Calculated properties

iridium monosilicide (IrSi) [Pnma], Ni diffusing by the vacancy mechanism, at an Ir lattice site with a paired Ir vacancy, cell axes ordered b < a < c; PBEsol on r²SCAN geometries (remark: not checked against measurements; an upper bound; activation energies built on it missed their lab check); migration barrier (along [010]) 3.06 eV; upper bound on the migration barrier (within the (100) plane) 3.12 eV; upper bound on the migration barrier (in all three dimensions) 3.12 eV; top of the highest hop in which the guest moves (above the lowest guest-vacancy pair) 2.51 eV
clean GaAs(110), reaction AsH3(g) → AsH2* + H* (dissociative adsorption; AsH2 goes to the Ga atom and H to the As atom) at two top atoms that face each other across a trough (bare Ga and bare As), 1.35 nm² cell; transition-state theory on HSE06-D3(BJ)//r²SCAN+rVV10 (remark: r2SCAN+rVV10 missed its lab check on barriers); log10 of the rate of crossing the barrier in s⁻¹ (from the gas at 1 Torr, per free site, 550 °C) 4.6; log10 of the rate of crossing the barrier in s⁻¹ (from the gas at 1 Torr, per free site, 700 °C) 4.3; log10 of the rate constant of crossing the barrier in s⁻¹ (from the adsorbed state, 400 °C) 9.4; log10 of the rate constant of crossing the barrier in s⁻¹ (from the adsorbed state, 550 °C) 9.9; log10 of the rate constant of crossing the barrier in s⁻¹ (from the adsorbed state, 700 °C) 10.3
amorphous indium-gallium oxide (1:2 In:Ga), O atom (bonded to 1 In and 2 Ga; to 1 In and 3 Ga without the defect; 2.88 Å from the defect) at interstitial H (charge -1; as a hydroxyl; nearest metals Ga at 2.3 Å, In at 2.5 Å, In at 2.5 Å, In at 2.8 Å and Ga at 3.1 Å); LAK on r²SCAN geometries (remark: such values missed their lab check; a learned potential made the glass; metals trap two of the electrons, and in HSE06 such forms are almost never as stable as charge +1; includes a lasting rearrangement of the glass); quadrupole coupling C_Q of ¹⁷O 4.32 MHz
hydroxylated α-Al2O3(0001) surface with 15.3 bridging OH groups per nm², band of the Al-O stretch of OH bonded to two Al (4 modes per cell) at the reacting site after the step O-H* + MoOCl4 → O-MoOCl3* + HCl, cell area 1.4 nm²; PBEsol (remark: such values missed their lab check in r2SCAN+rVV10; the product may have lower forms; less sure, as it couples to atoms that were held); harmonic wavenumber (intensity-weighted mean) 670 cm-1
HfZrO4 [Pc], Ga on Hf's site next to Ti on Hf's site, polar orthorhombic phase, Hf and Zr in alternate (001) planes, charge 0, spin 1/2, about C1 symmetry, nucleus: Zr with 7 O at 2.03 to 2.29 Å, 3.53 Å from the atom with the most spin; HSE06 (remark: hardly checked against measurements for such a metal; a lower, rearranged state exists; the isotropic part is numerically unsure by about 3 MHz; the isotropic part lacks core polarization); principal ⁹¹Zr hyperfine value (smallest in size) 4.07 MHz; principal ⁹¹Zr hyperfine value (middle in size) 5.45 MHz; principal ⁹¹Zr hyperfine value (largest in size) 5.60 MHz
N-on-O substitution close to the Al2O3/Al0.25Ga0.75N(0001) heterointerface, 2.9 Å from the N-face Al0.25Ga0.75N (000-1) interface (interface 2) into the amorphous Al2O3, bonded to 3 Al; HISS (remark: one site in one model; shallow levels aren't counted; includes a wider rearrangement of the stack; a more oxidized form may be more stable; its depth differs with its charge); stable charge with the Fermi level at the VBM of Al0.25Ga0.75N 3 e; stable charge with the Fermi level at the CBM of Al0.25Ga0.75N -1 e
the gas-phase ligand exchange IrCl(CO)3 + Al(N(CH3)2)3 → Ir(N(CH3)2)(CO)3 + Al(N(CH3)2)2Cl; PW6B95-D3(BJ)//ωB97X-D3(BJ) (remark: not checked against measurements); reaction enthalpy at 298 K 13.1 kJ/mol
diffusion of the interstitial N along the coincidence interface of Al3Sc(111) with N-terminated wurtzite AlN(000-1), 4:13 supercell match, relative rotation 13.9°, with the strain (3.2% and 3.2%) applied to AlN; r2SCAN (remark: this method missed its lab check; an idealized interface); migration barrier (along [10-1]) 1.35 eV; migration barrier (along [-12-1]) 1.35 eV; migration barrier in the easiest direction minus the bulk's 0.29 eV; migration barrier in the easiest direction minus the bulk's, plus the segregation energy -1.27 eV
bare Rh(111), ordered monolayer of the thiol C6H5F9S (R-SH → RS* + ½ H2, R = 1H,1H,2H,2H-perfluorohexyl), 2.68 molecules per nm², 1 per cell; rev-vdW-DF2 (remark: this kind of calculation missed its lab check); monolayer thickness (from the uncoated surface's top atom to the molecules', not counting H) 7.7 Å
ScF3(100) at its fivefold site, reaction Sc(acnac)2* + F* → Sc vacancy + ScF(acnac)2(g) (acnac = 4-iminopent-2-en-2-olate) at a top Sc atom (originally bonded to 5 F), 1.62 nm² surface cell; HSE06-D3(BJ)//r²SCAN+rVV10 (remark: not checked against measurements; a state may be metastable; includes a rearrangement of the surface; the vacancy's form may be peculiar to r2SCAN+rVV10); desorption energy of the etch product 4.71 eV
o-hafnia [Pca21], C–La complex (C_O–La_Hf), charge 0, spin 1/2, on the O site with 4 Hf at a mean 2.18 Å, about C1 symmetry, nucleus: La with 7 O at 2.28 to 2.77 Å and 1 C at 2.58 Å, part of the defect, 2.58 Å from the atom with the most spin; r²SCAN on HSE06 geometries (remark: the electron may be partly the host's own; the isotropic part lacks core polarization); isotropic ¹³⁹La hyperfine coupling a -20.2 MHz; axial ¹³⁹La hyperfine coupling b (A∥ = a + 2b) 7.90 MHz
boron arsenide (BAs) [F-43m], substitutional C on the As site at the B-core 90° Shockley partial, Burgers vector 1/6⟨112⟩, line along ⟨110⟩, glide plane (111), core structure: glide set, with the double-period reconstruction, one defect per 13.5 Å of line; HSE06 on r²SCAN geometries (remark: the same calculation in r2SCAN missed its lab check in Si; includes the potential of a charged line, which depends on the cell); binding energy to the dislocation (positive if they attract, Fermi level 0.13 eV above the valence band) 0.69 eV; binding energy to the dislocation (positive if they attract, Fermi level 0.98 eV above the valence band) 0.40 eV
silicon on the aluminum site near the interface of a-Al2O3 on a-SiO2, interface 2, depth 1.7 Å into a-Al2O3, 4 oxygen neighbors; TASK (remark: one site in one model; includes a wider rearrangement of the stack; not converged with the cell's size; an unsure charge correction; the same calculation in HSE06 missed its lab check); effective correlation energy U (charge 0) -2.16 eV
amorphous SiO2 capped with amorphous HfO2, Si atom (bonded to 4 O at 1.59 to 1.72 Å; 3.8 Å from the defect's centre; 1.7 Å into the amorphous SiO2 from the interface) at an O vacancy with added H (charge +3; 0.9 Å into the amorphous HfO2 from the interface) in a stack; r²SCAN ΔSCF on HSE06 geometries (remark: atoms' shifts narrowly missed their lab check; one small model of the interface; includes a wider rearrangement of the stack; atoms move off their sites; the passivant doesn't stay bonded at the defect; the frozen core made Si's shifts 12% too large in test molecules); core-level Si 2p binding-energy shift (relative to the same atom without the defect) 1.72 eV
silicon (100)-(2×1) surface with one NH2 group and one hydrogen atom per dimer and the groups lined up on one side of the row, band of the rock of CH3 bonded to N (mixed with the rock of CH3 bonded to C; rock of CH2 bonded to C and N; the higher in wavenumber of 2 such; 3 modes per cell) at the reacting site after the step N-H* + Hf(NEtMe)4 → N-Hf(NEtMe)3* + HNEtMe, cell area 1.2 nm²; rev-vdW-DF2 (remark: the product may have lower forms); harmonic wavenumber (intensity-weighted mean) 1185 cm-1
amorphous Ga-Zn oxide (Ga:Zn = 2:1), Ga atom (bonded to 4 O at 1.81 to 1.90 Å), defect-free, quenched sample 7; HSE06 on r²SCAN geometries (remark: such values missed their lab check; a learned potential made the glass); quadrupole coupling C_Q of ⁷¹Ga 16.5 MHz
an As vacancy near the interface of HfO2 on Ga-terminated GaAs(001), 1.8 Å into the GaAs from interface 1, the upper cation-terminated (001) face of GaAs against HfO2, at a site bonded to 4 Ga; r2SCAN (remark: one site in one model; the same calculation in HSE06 missed its lab check); transition level above valence band of GaAs (+1/0) 0.61 eV; transition level above valence band of GaAs (0/-1) 0.68 eV
180° domain wall on (010) in ferroelectric orthorhombic Pca2_1 Hf0.5Zr0.5O2 with Y substituted for Hf at the wall, tetragonal pattern preserved, polar layers aligned, layered cation order alternating along c, ε = -2% biaxial ⊥ polar axis, q = -1, site (0, 0, 0) in the non-polar parent cell, 53 Å² of wall per defect; r²SCAN+rVV10 (remark: not checked against measurements; uncorrected for its images' field, which can attract the wall); size of its energy difference between the two domains 0.012 eV
Pca2₁ ZrO2 with Y on 6.25% and W on 3.12% of the cation sites, no applied stress, one SQS realization with cell contents Zr29Y2WO64; r²SCAN+rVV10; mean Born effective charge of Y 4.05 e; mean Born effective charge of Zr 5.38 e; mean Born effective charge of W 6.74 e; mean Born effective charge of O -2.67 e
amorphous In-Ga-Zn oxide (In:Ga:Zn = 1:4:1), O atom (bonded to 1 In and 2 Ga; 2.84 Å from the defect) at interstitial H (charge -1; as a hydroxyl; nearest metals Ga at 2.4 Å, Ga at 2.7 Å, In at 2.8 Å, In at 3.0 Å and Ga at 3.1 Å); HSE06 on r²SCAN geometries (remark: such values missed their lab check; a learned potential made the glass; metals trap two of the electrons, and in HSE06 such forms are almost never as stable as charge +1); quadrupole coupling C_Q of ¹⁷O 4.28 MHz
amorphous SiO2 with 4.1 OH/nm², reaction O-H* + SiH(NMe2)3 → O-SiH(NMe2)2* + HNMe2 (first ligand exchange), 1.45 nm² surface cell; HSE06-D3(BJ)//r²SCAN+rVV10 (remark: r2SCAN+rVV10 missed its lab check on barriers; a higher saddle may lie on the way; a lower path may exist; one patch of a glass that a learned potential made; the saddle covers only a later part of the step; the saddle covers only part of the step); reverse barrier (from the adsorbed products) 0.66 eV
t-ZrO2 (110) slab in vacuum (P42/nmc, 6 cation layers), atomic oxygen chemisorbed as peroxide, 1 per side in each 26 Å² surface cell, axes of the 3.6 × 3.6 × 5.2 Å cell; r²SCAN on r²SCAN+rVV10 geometries (remark: not checked against measurements; the bare film is only metastable; it may have no barrier to the lower form; only metastable); energy change from the bare film (per O added as a peroxide, taking up O2, negative if favorable) -0.118 eV
SiO2 (amorphous) on Ga2O3(-201) (β phase), Ga atom (bonded to 4 O at 1.78 to 2.08 Å; 4.5 Å from the defect's centre; 1.2 Å into the β-Ga2O3 from the interface) at interstitial H (charge +1; 0.3 Å into the β-Ga2O3 from the interface) in a stack; HSE06 ΔSCF (remark: atoms' shifts narrowly missed their lab check; one small model of the interface; a lower structure may be missing); core-level Ga 2p binding-energy shift (relative to the same atom without the defect) 0.45 eV
Ir(cyclo[CH2CH2CHCHCH2CHCHCH])(MeCp) adsorbed on Ir(100); rev-vdW-DF2 (remark: an adsorbate's ring lies on the surface, and has nearly left its metal; close to its periodic image, so may depend on the cell's size); shortest bond from adsorbate Ir to surface Ir 2.51 Å; shortest bond from adsorbate C to surface Ir 2.12 Å; longest C-C bond length within the adsorbate 1.53 Å; longest Ir-C bond length within the adsorbate 2.10 Å
a shorted capacitor of polar (Pca21) ZrO2 (001) between W(110) electrodes, 8 cation planes thick, bcc W strained to fit the film, abrupt single-domain model, polarization counted from cubic fluorite, with 1/2 O added and 1/2 H added for each outermost cation at its top interface, polarized away from the top interface, at the interface that the polarization points away from; r²SCAN+rVV10 (remark: not checked against measurements); greatest height of the film's O beyond its outermost cations 1.85 Å
cobalt aluminide (CoAl) [Pm-3m], sheared along [11-1] on (123), cell otherwise free to relax; r2SCAN (remark: run without spin, though a magnetic state lies lower at the highest stress); distance between the Co-Co neighbours that the load stretches most (at 0% shear strain) 2.820 Å; distance between the Co-Co neighbours that the load stretches most (at 1.4% shear strain) 2.834 Å; distance between the Co-Co neighbours that the load stretches most (at 3.5% shear strain) 2.858 Å; distance between the Co-Co neighbours that the load stretches most (at 7% shear strain) 2.906 Å; distance between the Co-Co neighbours that the load stretches most (at 10.5% shear strain) 2.961 Å; distance between the Co-Co neighbours that the load stretches most (at 14% shear strain) 3.020 Å
gas-phase dissociative electron attachment e⁻ + CuCp(NH3) → Cu(NH3)⁻ (as loosely held pieces) + Cp; CCSD(T)//ωB97X-D3(BJ) (remark: not checked against measurements); thermochemical threshold energy at 0 K 2.75 eV
bixbyite indium(III) oxide [Ia-3], Rh atom occupying an In lattice site (Rh_In), charge +1, spin 1/2, on the In site with 6 O at a mean 2.18 Å, about Ci symmetry, nucleus: O with 4 In at 2.11 to 2.24 Å, 4.06 Å from the atom with the most spin, mean of 2 alike; HSE06; principal ¹⁷O hyperfine value (smallest in size) -1.59 MHz; principal ¹⁷O hyperfine value (middle in size) -1.75 MHz; principal ¹⁷O hyperfine value (largest in size) -8.22 MHz; core-polarization part of the isotropic ¹⁷O hyperfine coupling 1.78 MHz
H_i defect near the interface of nitrided SiO2 on the (11-20) face of 4H-SiC, 6.8 Å into the 4H-SiC from interface 2, bonded to 1 C at charge +1, bonded to 4 Si at charge -1, Fermi level at the VBM of 4H-SiC, against H2 molecules; HSE06 (remark: one site in one model; its depth differs with its charge; not checked against measurements); formation energy (charge -1) 4.23 eV
amorphous indium-zinc oxide (1:3 In:Zn), O atom (bonded to 4 Zn; 3.98 Å from the defect) at an O vacancy holding one H (charge +1; as H on metal; the missing O was bonded to 3 In and 1 Zn; nearest metals In at 2.0 Å, In at 2.3 Å, Zn at 2.6 Å, In at 2.7 Å and In at 3.6 Å); r2SCAN (remark: not checked against measurements; a learned potential made the glass; without the cell's charged background, about 0.2 eV higher per unit of positive charge; with the core hole its sign may differ); initial-state O 1s binding-energy shift (relative to its element's mean in the defect-free film) 0.11 eV; initial-state O 1s binding-energy shift (relative to the same atom without the defect) 0.35 eV
lone Ti adatom on 1.5% biaxially compressed W(110); r²SCAN+rVV10 (remark: this method missed its lab check on metal adatoms); adsorption energy from the free atom (negative if bound) -5.161 eV
dissociation of adsorbed CH2CHCHC into adsorbed CHCHCHC and H on Mo/Si-terminated tetragonal MoSi2(110); r²SCAN+rVV10//rev-vdW-DF2 (remark: the same calculation in rev-vdW-DF2 missed its lab check); activation barrier from the adsorbed reactant 0.74 eV